Computed values

Task: estimate the r2SCAN+SOC result for hole transport in hexagonal SrAs [P-62m, #189] (remark: The undoped crystal's own electrons and holes change the coefficient by 10 μV/K or more up to 10¹⁸ per cm³ at 300 K, up to 10¹⁹ at 600 K and up to 10²⁰ at 900 K, and the second set's often at heavier doping and lower temperature too. Those values, of which some even have their sign reversed, hang on the gap, and on giving electrons and holes the same relaxation time. r2SCAN usually makes a gap too narrow. HSE06 gives these bands a gap of 0.55 eV).
Answer: Seebeck coefficient (1e+18 cm⁻³ doping, 600 K) -136 uV/K, Seebeck coefficient (1e+19 cm⁻³ doping, 600 K) 217 uV/K, Seebeck coefficient (1e+20 cm⁻³ doping, 600 K) 168 uV/K and Seebeck coefficient (1e+21 cm⁻³ doping, 600 K) 62 uV/K

Q: What does HSE06+SOC give for hole transport in tetragonal Sr5Sn3 [I4/mcm, #140]?
A: The Seebeck coefficient (1e+18 cm⁻³ doping, 600 K) is -46 uV/K, the Seebeck coefficient (1e+19 cm⁻³ doping, 600 K) is -44 uV/K, the Seebeck coefficient (1e+20 cm⁻³ doping, 600 K) is -19 uV/K and the Seebeck coefficient (1e+21 cm⁻³ doping, 600 K) is 65 uV/K.

Task: estimate the r2SCAN+SOC result for electrons in Hf7ZrO16 [P1].
Answer: Seebeck coefficient (1e+18 cm⁻³ doping, 600 K) -754 uV/K, Seebeck coefficient (1e+19 cm⁻³ doping, 600 K) -556 uV/K, Seebeck coefficient (1e+20 cm⁻³ doping, 600 K) -359 uV/K and Seebeck coefficient (1e+21 cm⁻³ doping, 600 K) -169 uV/K

Q: What does r2SCAN+SOC give for hole transport in monoclinic PdP2O6 [C2/c, #15] (remark: The holes are so heavy that they may hop rather than move in bands, which the calculation assumes)?
A: The Seebeck coefficient (1e+18 cm⁻³ doping, 600 K) is 831 uV/K, the Seebeck coefficient (1e+19 cm⁻³ doping, 600 K) is 633 uV/K, the Seebeck coefficient (1e+20 cm⁻³ doping, 600 K) is 434 uV/K and the Seebeck coefficient (1e+21 cm⁻³ doping, 600 K) is 231 uV/K.

Task: estimate the HSE06+SOC result for hole transport in kesterite-type CZGeSe.
Answer: Seebeck coefficient (1e+18 cm⁻³ doping, 600 K) 603 uV/K, Seebeck coefficient (1e+19 cm⁻³ doping, 600 K) 407 uV/K, Seebeck coefficient (1e+20 cm⁻³ doping, 600 K) 227 uV/K and Seebeck coefficient (1e+21 cm⁻³ doping, 600 K) 100 uV/K

Task: estimate the HSE06+SOC result for electrons in HfZrTiPd4As4 [Pm].
Answer: Seebeck coefficient (1e+18 cm⁻³ doping, 600 K) 6 uV/K, Seebeck coefficient (1e+19 cm⁻³ doping, 600 K) 5 uV/K, Seebeck coefficient (1e+20 cm⁻³ doping, 600 K) -3 uV/K and Seebeck coefficient (1e+21 cm⁻³ doping, 600 K) -39 uV/K

Q: What does HSE06 hybrid DFT give for holes in Sm4N2S3 [C2/m]?
A: The Seebeck coefficient (1e+18 cm⁻³ doping, 600 K) is 600 uV/K, the Seebeck coefficient (1e+19 cm⁻³ doping, 600 K) is 403 uV/K, the Seebeck coefficient (1e+20 cm⁻³ doping, 600 K) is 214 uV/K and the Seebeck coefficient (1e+21 cm⁻³ doping, 600 K) is 68 uV/K.

Q: What does HSE06+SOC give for n-type carriers in trigonal ZnTiTeO6 [P-31c, #163]?
A: The Seebeck coefficient (1e+18 cm⁻³ doping, 600 K) is -653 uV/K, the Seebeck coefficient (1e+19 cm⁻³ doping, 600 K) is -455 uV/K, the Seebeck coefficient (1e+20 cm⁻³ doping, 600 K) is -261 uV/K and the Seebeck coefficient (1e+21 cm⁻³ doping, 600 K) is -93 uV/K.

Q: What does r2SCAN+SOC give for hole transport in tetragonal ZnGa2GeN4 [I-42m, #121]?
A: The Seebeck coefficient (1e+18 cm⁻³ doping, 600 K) is 720 uV/K, the Seebeck coefficient (1e+19 cm⁻³ doping, 600 K) is 523 uV/K, the Seebeck coefficient (1e+20 cm⁻³ doping, 600 K) is 329 uV/K and the Seebeck coefficient (1e+21 cm⁻³ doping, 600 K) is 156 uV/K.

Task: estimate the HSE06+SOC result for holes in La3Ga2AlO9 [P-3m1].
Answer: Seebeck coefficient (1e+18 cm⁻³ doping, 600 K) 831 uV/K, Seebeck coefficient (1e+19 cm⁻³ doping, 600 K) 633 uV/K, Seebeck coefficient (1e+20 cm⁻³ doping, 600 K) 435 uV/K and Seebeck coefficient (1e+21 cm⁻³ doping, 600 K) 244 uV/K

Q: What does HSE06+SOC give for hole transport in orthorhombic MgAuO2 [Cmmm, #65]?
A: The Seebeck coefficient (1e+18 cm⁻³ doping, 600 K) is 207 uV/K, the Seebeck coefficient (1e+19 cm⁻³ doping, 600 K) is 247 uV/K and the Seebeck coefficient (1e+20 cm⁻³ doping, 600 K) is 118 uV/K.

Q: What does r2SCAN+SOC give for hole transport in monoclinic ScGeF7 [P2_1/m, #11] (remark: The holes are so heavy that they may hop rather than move in bands, which the calculation assumes)?
A: The Seebeck coefficient (1e+18 cm⁻³ doping, 600 K) is 793 uV/K, the Seebeck coefficient (1e+19 cm⁻³ doping, 600 K) is 595 uV/K, the Seebeck coefficient (1e+20 cm⁻³ doping, 600 K) is 397 uV/K and the Seebeck coefficient (1e+21 cm⁻³ doping, 600 K) is 207 uV/K.

Q: What does r2SCAN+SOC give for electrons in CaTi4(PO4)6 [R-3] (remark: The electrons are so heavy that they may hop rather than move in bands, which the calculation assumes)?
A: The Seebeck coefficient (1e+18 cm⁻³ doping, 600 K) is -848 uV/K, the Seebeck coefficient (1e+19 cm⁻³ doping, 600 K) is -650 uV/K, the Seebeck coefficient (1e+20 cm⁻³ doping, 600 K) is -452 uV/K and the Seebeck coefficient (1e+21 cm⁻³ doping, 600 K) is -252 uV/K.

Task: estimate the r2SCAN+SOC result for holes in RbCu2Br3 [Cmcm] (remark: The holes are so heavy that they may hop rather than move in bands, which the calculation assumes).
Answer: Seebeck coefficient (1e+18 cm⁻³ doping, 600 K) 833 uV/K, Seebeck coefficient (1e+19 cm⁻³ doping, 600 K) 634 uV/K, Seebeck coefficient (1e+20 cm⁻³ doping, 600 K) 436 uV/K and Seebeck coefficient (1e+21 cm⁻³ doping, 600 K) 239 uV/K

Task: estimate the HSE06 hybrid DFT result for electrons in Rb2NaHoF6 [I4/m].
Answer: Seebeck coefficient (1e+18 cm⁻³ doping, 600 K) -494 uV/K, Seebeck coefficient (1e+19 cm⁻³ doping, 600 K) -299 uV/K and Seebeck coefficient (1e+20 cm⁻³ doping, 600 K) -124 uV/K

Q: What does r2SCAN+SOC give for hole transport in monoclinic Cu2HgSnTe3Se [Cm, #8] (remark: The undoped crystal's own electrons and holes change the coefficient by 10 μV/K or more up to 10²⁰ per cm³ at 300 K, up to 10²⁰ at 600 K and up to 10²⁰ at 900 K, and the second set's often at heavier doping and lower temperature too. Those values, of which some even have their sign reversed, hang on the overlap, and on giving electrons and holes the same relaxation time. r2SCAN can close a real gap. HSE06 gives these bands a gap of 0.15 eV)?
A: The Seebeck coefficient (1e+18 cm⁻³ doping, 600 K) is -8 uV/K, the Seebeck coefficient (1e+19 cm⁻³ doping, 600 K) is -1 uV/K, the Seebeck coefficient (1e+20 cm⁻³ doping, 600 K) is 51 uV/K and the Seebeck coefficient (1e+21 cm⁻³ doping, 600 K) is 77 uV/K.